DFT results

r2SCAN gives the a-SiO2–Be interface (remark: a learned potential made the glass) an effective workfunction Φ_eff of 3.78 eV, a vacuum work function of the separated metal slab of 4.36 eV and an unrelaxed interfacial separation energy per unit area of 1.83 J/m^2.

r2SCAN gives W3Mn on amorphous HfO2 (remark: a learned potential made the glass; this method failed a lab check: effective work function on HfO₂) an effective workfunction Φ_eff of 3.88 eV.

r2SCAN predicts that the a-ZrO2–Co3Ir interface (remark: a learned potential made the glass; this method failed a lab check: effective work function on HfO₂) has an effective workfunction Φ_eff of 4.56 eV.

r2SCAN predicts that Ti3Pt on amorphous ZrO2 (remark: a learned potential made the glass; this method failed a lab check: effective work function on HfO₂) has an effective workfunction Φ_eff of 3.81 eV.

r2SCAN gives the a-ZrO2–Nb3Ni interface (remark: a learned potential made the glass; this method failed a lab check: effective work function on HfO₂) an effective workfunction Φ_eff of 4.04 eV.

r2SCAN predicts that the a-ZrO2–Mo3V interface (remark: a learned potential made the glass; this method failed a lab check: effective work function on HfO₂) has an effective workfunction Φ_eff of 3.95 eV.

r2SCAN predicts that the a-HfO2–La3Cu interface (remark: a learned potential made the glass; this method failed a lab check: effective work function on HfO₂) has an effective workfunction Φ_eff of 3.29 eV.

r2SCAN predicts that In3Ti on amorphous ZrO2 (remark: a learned potential made the glass; this method failed a lab check: effective work function on HfO₂) has an effective workfunction Φ_eff of 3.89 eV.

r2SCAN predicts that the a-Al2O3–NbRh interface (remark: a learned potential made the glass; this method failed a lab check: effective work function on HfO₂) has an effective workfunction Φ_eff of 4.20 eV.

r2SCAN predicts that the a-ZrO2–W3Pd interface (remark: a learned potential made the glass; this method failed a lab check: effective work function on HfO₂) has an effective workfunction Φ_eff of 4.11 eV.

r2SCAN predicts that MoSb on amorphous SiO2 (remark: a learned potential made the glass) has an effective workfunction Φ_eff of 4.44 eV, a vacuum work function of the separated metal slab of 4.46 eV and an unrelaxed interfacial separation energy per unit area of 0.023 J/m^2.

r2SCAN gives the a-SiO2–Sc3Pt interface (remark: a learned potential made the glass) an effective workfunction Φ_eff of 3.25 eV, a vacuum work function of the separated metal slab of 3.04 eV and an unrelaxed interfacial separation energy per unit area of 3.00 J/m^2.

r2SCAN gives the a-HfO2–Re3Y interface (remark: a learned potential made the glass; this method failed a lab check: effective work function on HfO₂) an effective workfunction Φ_eff of 3.50 eV.

r2SCAN predicts that the a-Al2O3–Mo3Hf interface (remark: a learned potential made the glass; this method failed a lab check: effective work function on HfO₂) has an effective workfunction Φ_eff of 3.91 eV.

r2SCAN gives Sc3Mn on amorphous ZrO2 (remark: a learned potential made the glass; this method failed a lab check: effective work function on HfO₂) an effective workfunction Φ_eff of 3.58 eV.

r2SCAN predicts that the a-SiO2–Mo3Hf interface (remark: a learned potential made the glass) has an effective workfunction Φ_eff of 3.93 eV, a vacuum work function of the separated metal slab of 3.70 eV and an unrelaxed interfacial separation energy per unit area of 2.31 J/m^2.

r2SCAN gives the a-Al2O3–BeGa interface (remark: a learned potential made the glass; this method failed a lab check: effective work function on HfO₂) an effective workfunction Φ_eff of 3.76 eV.

r2SCAN gives the a-HfO2–Ti3Fe interface (remark: a learned potential made the glass; this method failed a lab check: effective work function on HfO₂) an effective workfunction Φ_eff of 3.52 eV.

r2SCAN predicts that the a-HfO2–Al3Zr interface (remark: a learned potential made the glass; this method failed a lab check: effective work function on HfO₂) has an effective workfunction Φ_eff of 3.45 eV.

r2SCAN gives the a-HfO2–RhSi interface (remark: a learned potential made the glass; this method failed a lab check: effective work function on HfO₂) an effective workfunction Φ_eff of 4.07 eV.

r2SCAN gives the a-SiO2–Ta3W interface (remark: a learned potential made the glass) an effective workfunction Φ_eff of 4.15 eV, a vacuum work function of the separated metal slab of 3.90 eV and an unrelaxed interfacial separation energy per unit area of 2.74 J/m^2.

r2SCAN gives the a-HfO2–HfSi interface (remark: a learned potential made the glass; this method failed a lab check: effective work function on HfO₂) an effective workfunction Φ_eff of 3.58 eV.

r2SCAN gives the a-ZrO2–Zn3Rh interface (remark: a learned potential made the glass; this method failed a lab check: effective work function on HfO₂) an effective workfunction Φ_eff of 3.94 eV.

r2SCAN gives CoMg on amorphous ZrO2 (remark: a learned potential made the glass; this method failed a lab check: effective work function on HfO₂) an effective workfunction Φ_eff of 3.58 eV.